AlHf3 (P6_3/mmc) by r2SCAN -> cell volume per atom 20.3 Å3/atom
PdCuCs2Cl6 (I4/mmm) by r²SCAN+U+rVV10 -> cell volume per atom 24.8 Å3/atom
AuCu2Pt2 (Cmmm) by r2SCAN -> cell volume per atom 14.6 Å3/atom
In4IrLa (Cmcm) by r2SCAN -> cell volume per atom 23.9 Å3/atom
Rh6RuFe (P4/mmm) by r2SCAN -> cell volume per atom 13.6 Å3/atom
BaMg6Al2 (P4/mmm) by r2SCAN -> cell volume per atom 25.2 Å3/atom
NpCr2Na2S6 (C2/m) by r2SCAN -> cell volume per atom 21.1 Å3/atom
Pd2Sr2As (C2/m) by r²SCAN+rVV10 -> cell volume per atom 25.4 Å3/atom